Computed values

Task: estimate the HSE06 result for monoclinic KFe2PdCl8 [C2/m, No. 12].
Answer: theoretical electronic band gap 1.66 eV

Q: What does r2SCAN give for monoclinic Ba2Pt6GeSi [C2/m, No. 12]?
A: The imaginary part of the dielectric constant due to interband transitions at 0.5 eV is 45, the imaginary part of the dielectric constant due to interband transitions at 0.75 eV is 39, the imaginary part of the dielectric constant due to interband transitions at 1 eV is 23, the imaginary part of the dielectric constant due to interband transitions at 1.25 eV is 19, the imaginary part of the dielectric constant due to interband transitions at 1.5 eV is 21 and the imaginary part of the dielectric constant due to interband transitions at 2 eV is 21.

Q: What does r2SCAN+rVV10 give for CaAgCl3 [C2/m]?
A: The average QTAIM charge of Ag is 0.58 e, the average QTAIM charge of Ca is 1.60 e and the average QTAIM charge of Cl is -0.73 e.

Task: estimate the r2SCAN result for monoclinic La2CoSi2 [C2/m, No. 12].
Answer: formation energy per atom -0.62 eV/atom

Q: What does r2SCAN give for Ba2Zn2SnSi [P-6m2]?
A: The CIE 1976 lightness is 68, the a* value is 8, the b* is 1 and the metric chroma C*ab is 8.

Q: What does r2SCAN give for Li8RhO6 [R-3]?
A: The mh (∥ ab) is 5.6 m_0 and the hole effective mass along [001] is 3.2 m_0.

Task: estimate the r2SCAN result for hexagonal SrAgGe [P-6m2, No. 187].
Answer: electric field gradient (EFG) Vzz at strontium nuclei -0.12 ×10²¹ V/m², EFG asymmetry (Sr) 0.00, Sr quadrupolar coupling constant CQ (absolute value) 0.897 MHz, Sr NQR frequency ν_NQR (highest line) 0.150 MHz, electric field gradient (EFG) Vzz at silver nuclei 19.5 ×10²¹ V/m² and EFG asymmetry (Ag) 0.00

Task: estimate the r2SCAN result for tetragonal Mg2MoPd9 [P4/mmm, No. 123].
Answer: absorption cross section per unit volume of a small sphere in water from 400 to 700 nm 12 μm²/μm³ and absorption cross section per unit volume of a small sphere in water from 700 to 1350 nm 3.1 μm²/μm³

Task: estimate the r2SCAN+rVV10 result for rhombohedral Rb4U3PuTe8 [R-3m, No. 166].
Answer: formation energy per atom -1.31 eV/atom

Q: What does r2SCAN give for monoclinic Rh4Ir5Pt [C2/m, No. 12]?
A: The ωp is 7.47 eV, the r.m.s. Fermi speed is 5.36 ×10⁵ m/s, the ρ0λ product is 5.07 ×10⁻¹⁶ Ω m², the min. plasma freq. is 6.69 eV, the highest plasma frequency ωp in any direction is 8.26 eV and the resistivity × MFP along the best axis is 4.11 ×10⁻¹⁶ Ω m².

Task: estimate the r2SCAN result for Cr2Ir3B5 [Imm2].
Answer: formation energy per atom -0.28 eV/atom

Task: estimate the r2SCAN shifted to the HSE06 gap result for monoclinic Cs2Hg(CO3)2 [C2/m, No. 12].
Answer: long-wavelength index of refraction 1.68, electronic contribution to the dielectric constant 2.83, refractive index at a wavelength of 589 nm 1.71, long-wavelength birefringence 0.170, optical birefringence at 589 nm 0.200 and E_onset (direct absorption, α = 1/μm) 3.26 eV

Q: What does r2SCAN give for monoclinic Zr18Co5Sn4 [Pm, No. 6]?
A: The volume is 20.6 Å3/atom.

Q: What does r2SCAN give for tetragonal Hf2Ag [I4/mmm, No. 139]?
A: The electric field gradient (EFG) Vzz at hafnium nuclei is 3.59 ×10²¹ V/m², the EFG asymmetry (Hf) is 0.00, the Hf quadrupolar coupling constant CQ (absolute value) is 292 MHz, the Hf NQR frequency ν_NQR (highest line) is 62.7 MHz, the electric field gradient (EFG) Vzz at silver nuclei is -6.78 ×10²¹ V/m² and the EFG asymmetry (Ag) is 0.00.

Q: What does r2SCAN+U+rVV10 shifted to the HSE06 gap give for monoclinic KAgFeCl5 [C2/c, No. 15]?
A: The theoretical optical absorption onset relative to Eg is 0.00 eV, the E_onset (direct absorption, α = 10/μm) is 1.86 eV, the absorption coefficient at 589 nm from direct transitions is 10 per μm and the theoretical maximum power conversion efficiency of a 0.5 μm thick solar cell from direct absorption is 25.5 %.

Q: What does r2SCAN give for Li5GaO4 [Pmmn]?
A: The electron effective mass m* is 0.55 m_0.

Task: estimate the r2SCAN result for Au5Zn4Ga [P4/mmm].
Answer: real part ε1 of the complex permittivity for 633 nm light -18 and ε2 at 633 nm 19

Task: estimate the r2SCAN result for ZrVRu [Imma].
Answer: zirconium 4d occupation number per atom 3.0, band center ε_4d − EF of occupied Zr states -1.99 eV, vanadium 3d occupation number per atom 3.9, band center ε_3d − EF of occupied V states -1.71 eV, ruthenium 4d occupation number per atom 7.3 and band center ε_4d − EF of occupied Ru states -2.75 eV

Task: estimate the r2SCAN+U result for CoF3 [C2/c].
Answer: 11 component of the elastic stiffness tensor in Voigt notation 68.1 GPa, 12 component of the elastic stiffness tensor in Voigt notation -16.2 GPa, 13 component of the elastic stiffness tensor in Voigt notation 37.4 GPa, 22 component of the elastic stiffness tensor in Voigt notation 64.2 GPa, 23 component of the elastic stiffness tensor in Voigt notation 25.1 GPa and 33 component of the elastic stiffness tensor in Voigt notation 115 GPa

Q: What does r2SCAN give for the 119Sn Mössbauer spectrum of monoclinic Rh2PtSn4 [C2/m, No. 12]?
A: The ⟨δ⟩ relative to CaSnO3 or SnO2 is 1.93 mm/s.

Task: estimate the r2SCAN result for hexagonal La2RhAl3 [P63/mmc, No. 194].
Answer: electric field gradient (EFG) Vzz at aluminum nuclei -1.79 ×10²¹ V/m², EFG asymmetry (Al) 0.49, Al quadrupolar coupling constant CQ (absolute value) 6.33 MHz and Al NQR frequency ν_NQR (highest line) 1.82 MHz

Task: estimate the r2SCAN result for trigonal Rb2LiMnH6 [P-3m1, No. 164].
Answer: theoretical electronic band gap 0.81 eV

Q: What does r2SCAN give for RhPdGe2 [P21/m] (remark: metallic, and in good metals electrons carry most of the heat)?
A: The Pugh ratio (K/G) is 2.64, the compressional wave velocity is 4.97 km/s, the speed of sound (transverse waves) is 2.50 km/s, the Debye-averaged speed of sound is 2.80 km/s, the ΘD is 334 K and the minimum lattice thermal conductivity κ_min is 0.89 W m⁻¹ K⁻¹.

Q: What does r2SCAN give for BaCuMgSe3 [Cmcm]?
A: The reflectivity at 450 nm is 17 %, the reflectivity at 550 nm is 13 %, the reflectivity at 633 nm is 8 % and the reflectivity at 650 nm is 8 %.

Q: What does r2SCAN give for orthorhombic ZrTiZn4 [Pmmm, No. 47]?
A: The electronic DOS at the Fermi energy is 0.64 per eV per atom.

Task: estimate the r2SCAN result for monoclinic Zr2Ti4Ga3N3 [C2/c, No. 15].
Answer: zirconium 4d occupation number per atom 2.8, band center ε_4d − EF of occupied Zr states -2.77 eV, titanium 3d occupation number per atom 2.7, band center ε_3d − EF of occupied Ti states -2.70 eV, gallium 4s occupation number per atom 1.1 and band center ε_4s − EF of occupied Ga states -7.01 eV

Q: What does r2SCAN shifted to the HSE06 gap give for monoclinic YGeF7 [P21, No. 4]?
A: The n (λ = 589 nm, E at 28° to a) is 1.45, the n (E ∥ b, λ = 589 nm) is 1.45 and the n (λ = 589 nm, E at 40° to c) is 1.47.

Task: estimate the HSE06 result for monoclinic LiEuLuSe3 [C2/m, No. 12].
Answer: theoretical smallest direct gap 1.18 eV

Task: estimate the r2SCAN result for Mg4PdAg2 [R-3m].
Answer: average QTAIM charge of Mg 1.50 e, average QTAIM charge of Pd -1.88 e and average QTAIM charge of Ag -2.07 e

Task: estimate the r2SCAN+U result for monoclinic KFePaO5 [C2/c, No. 15].
Answer: distance to the convex hull 148 meV atom⁻¹, ρ 5.05 g/cm^3 and SOC-corrected formation energy -2.562 eV/atom

Task: estimate the r2SCAN result for orthorhombic Pt2Ag3Au3 [Immm, No. 71].
Answer: ωp 6.32 eV, r.m.s. Fermi speed 8.36 ×10⁵ m/s, ρ0λ product 11.0 ×10⁻¹⁶ Ω m², min. plasma freq. 6.09 eV, highest plasma frequency ωp in any direction 6.57 eV and resistivity × MFP along the best axis 9.90 ×10⁻¹⁶ Ω m²

Q: What does r2SCAN+U give for rhombohedral Ra2NiPoO6 [R-3m, No. 166]?
A: The modulus of the Ni atomic spin moment with SO coupling is 1.64 Bohr magnetons.